{"compound": "an As dangling bond (backed by one As, one Ga and one In) near the interface of Al2O3 on As-terminated In0.5Ga0.5As(001)", "system": "1.3 Å into the In0.5Ga0.5As from interface 1, the upper As-terminated (001) face of In0.5Ga0.5As against Al2O3, total charge 0, reaction: among the atoms of As-H + HCl, a step that breaks As-H and As-H and forms H-H", "method": "HISS + transition-state theory with a kT/h prefactor", "remark": "one path at one site in one model; a more direct path may be much lower; a lower spin state wasn't relaxed; not checked against measurements", "log10 of the zero-point-corrected forward rate per second (at 125 °C)": -12.3, "log10 of the zero-point-corrected forward rate per second (at 400 °C)": -1.8, "log10 of the zero-point-corrected reverse rate per second (at 125 °C)": 0.5, "log10 of the zero-point-corrected reverse rate per second (at 400 °C)": 5.8}
{"compound": "near-interface Ge dangling bond with two Si and one Ge back-bonds at SiO2 on strain-relaxed Si0.5Ge0.5(001)", "system": "0.5 Å into the Si0.5Ge0.5 from interface 2, total charge 0, reaction: Ge• + HF → Ge-F + H", "method": "LC-ωPBE + transition-state theory with a kT/h prefactor", "remark": "one path at one site in one model; the released atom ends up bonded, not free; not checked against measurements", "log10 of the zero-point-corrected forward rate per second (at 125 °C)": -1.3, "log10 of the zero-point-corrected forward rate per second (at 400 °C)": 4.7, "log10 of the zero-point-corrected reverse rate per second (at 125 °C)": -2.7, "log10 of the zero-point-corrected reverse rate per second (at 400 °C)": 3.9}
{"compound": "O vacancy near the interface of HfO2/SiO2 on Si(001) (model 2)", "system": "0.5 Å into the amorphous SiO2 from interface 1, the upper (001) face of Si against SiO2, total charge 0, reaction: Si-Si + H2O → Si-OH + H-Si", "method": "HISS + transition-state theory with a kT/h prefactor", "remark": "one path at one site in one model; the bonds that change differ from those named; not checked against measurements", "log10 of the zero-point-corrected forward rate per second (at 125 °C)": -19.7, "log10 of the zero-point-corrected forward rate per second (at 400 °C)": -6.1, "log10 of the zero-point-corrected reverse rate per second (at 125 °C)": -19.9, "log10 of the zero-point-corrected reverse rate per second (at 400 °C)": -6.2}
{"compound": "N3≡Si• dangling bond near the Si3N4/GaN(1-100) interface", "system": "4.5 Å into the amorphous Si3N4 from interface 1, total charge 0, reaction: Si• + H2 → Si-H + H", "method": "r²SCAN + transition-state theory with a kT/h prefactor", "remark": "one path at one site in one model; the released atom ends up bonded, not free; not checked against measurements", "log10 of the zero-point-corrected forward rate per second (at 125 °C)": 9.3, "log10 of the zero-point-corrected forward rate per second (at 400 °C)": 11.0}
{"compound": "O vacancy near the SiO2/polar-GaN interfaces", "system": "1.1 Å into the amorphous SiO2 from interface 2, the N face, (000-1), of GaN against SiO2, total charge 0, reaction: Si-Si + HF → Si-F + H-Si", "method": "r²SCAN + transition-state theory with a kT/h prefactor", "remark": "one path at one site in one model; more than one step, with one saddle converged; not checked against measurements", "log10 of the zero-point-corrected forward rate per second (at 125 °C)": -9.0, "log10 of the zero-point-corrected forward rate per second (at 400 °C)": 0.2, "log10 of the zero-point-corrected reverse rate per second (at 125 °C)": -9.4, "log10 of the zero-point-corrected reverse rate per second (at 400 °C)": -0.1}
{"compound": "normal Al-O bond in the near-interface region of SiO2 on the polar faces of Al0.25Ga0.75N", "system": "0.1 Å into the amorphous SiO2 from interface 1, the metal face, (0001), of Al0.25Ga0.75N against SiO2, total charge 0, reaction: Al-O + H2O → Al-OH + H-O", "method": "r²SCAN + transition-state theory with a kT/h prefactor", "remark": "one path at one site in one model; may include a change elsewhere in the stack; not checked against measurements", "log10 of the zero-point-corrected forward rate per second (at 125 °C)": -17.0, "log10 of the zero-point-corrected forward rate per second (at 400 °C)": -4.6}
{"compound": "SiO2 on (001) silicon (model 3)", "system": "Si dangling bond (backed by three Si, a centre of the Pb family) near the interface, 0.9 Å into the Si from interface 1, total charge 0, reaction: Si-H + NH3 → Si-NH2 + H2", "method": "r²SCAN+rVV10 + transition-state theory with a kT/h prefactor", "remark": "one path at one site in one model; not checked against measurements", "log10 of the zero-point-corrected forward rate per second (at 125 °C)": -2.8, "log10 of the zero-point-corrected forward rate per second (at 400 °C)": 3.8, "log10 of the zero-point-corrected reverse rate per second (at 125 °C)": -2.5, "log10 of the zero-point-corrected reverse rate per second (at 400 °C)": 4.0}
{"compound": "vacant oxygen site near the boundary between amorphous SiO2 and the (-201) face of β-phase Ga2O3", "system": "1.2 Å into the β-Ga2O3 from interface 2, total charge +1, reaction: H in the O vacancy → the vacancy + H on a nearby anion", "method": "HSE06 + transition-state theory with a kT/h prefactor", "remark": "one path at one site in one model; not checked against measurements", "log10 of the zero-point-corrected forward rate per second (at 125 °C)": -12.5, "log10 of the zero-point-corrected forward rate per second (at 400 °C)": -1.9, "log10 of the zero-point-corrected reverse rate per second (at 125 °C)": 7.3, "log10 of the zero-point-corrected reverse rate per second (at 400 °C)": 9.9}
{"compound": "O vacancy close to the interface of polar 4H-SiC surfaces with nitrided SiO2", "system": "5.6 Å into the amorphous SiO2 from interface 1, the Si face, (0001), of 4H-SiC against nitrided SiO2, total charge 0, reaction: Si-Si + H2O → Si-OH + H-Si", "method": "r²SCAN + transition-state theory with a kT/h prefactor", "remark": "one path at one site in one model; may include a change elsewhere in the stack; not checked against measurements", "log10 of the zero-point-corrected forward rate per second (at 125 °C)": -0.5, "log10 of the zero-point-corrected forward rate per second (at 400 °C)": 5.2, "log10 of the zero-point-corrected reverse rate per second (at 125 °C)": -31.3, "log10 of the zero-point-corrected reverse rate per second (at 400 °C)": -13.0}
{"compound": "regular Si-O bond near the interface of HfO2 on Si(001)", "system": "0.4 Å into the Si from interface 1, the upper (001) face of Si against HfO2, total charge 0, reaction: among the atoms of Si-O + HF, a step that breaks Si-O, Hf-O, O-Hf, O-H, Hf-F, Hf-O, O-Hf, Hf-O and Hf-F and forms Si-F, O-H, O-Hf, O-Hf, Hf-O, Hf-O and O-Hf", "method": "r²SCAN+rVV10 + transition-state theory with a kT/h prefactor", "remark": "one path at one site in one model; a more direct path may be much lower; may include a change elsewhere in the stack; not checked against measurements", "log10 of the zero-point-corrected forward rate per second (at 125 °C)": -18.4, "log10 of the zero-point-corrected forward rate per second (at 400 °C)": -5.4, "log10 of the zero-point-corrected reverse rate per second (at 125 °C)": 10.4, "log10 of the zero-point-corrected reverse rate per second (at 400 °C)": 11.7}
{"compound": "vacant O site near the junction of GeO2 with the (001) surface of Ge", "system": "1.9 Å into the amorphous GeO2 from interface 1, total charge 0, reaction: Ge-Ge + H2O → Ge-OH + H-Ge", "method": "r²SCAN+rVV10 + transition-state theory with a kT/h prefactor", "remark": "one path at one site in one model; may include a change elsewhere in the stack; not checked against measurements", "log10 of the zero-point-corrected forward rate per second (at 125 °C)": -7.0, "log10 of the zero-point-corrected forward rate per second (at 400 °C)": 1.4}
{"compound": "a Ge dangling bond (backed by two Si and one Ge) near the interface of SiO2 on relaxed Si0.75Ge0.25(001)", "system": "1.4 Å into the Si0.75Ge0.25 from interface 1, total charge 0, reaction: Ge• + HF → Ge-F + H", "method": "RPBE + transition-state theory with a kT/h prefactor", "remark": "one path at one site in one model; the released atom ends up bonded, not free; not checked against measurements", "log10 of the zero-point-corrected forward rate per second (at 125 °C)": -2.5, "log10 of the zero-point-corrected forward rate per second (at 400 °C)": 4.0, "log10 of the zero-point-corrected reverse rate per second (at 125 °C)": 3.8, "log10 of the zero-point-corrected reverse rate per second (at 400 °C)": 7.7}